Simulation summary

Br$_{6}$PbU in C2/c, no. 15
functional: r2SCAN+rVV10
saturation magnetic polarisation J$_{s}$: 0.079 T